{"compound": "AlNi₇P", "space_group": "Pmmm, orthorhombic", "system": "(001) surface plane", "method": "RPBE", "remark": "on (001), next to Ni", "energy of N2's fragments side by side in RPBE [eV]": 0.34}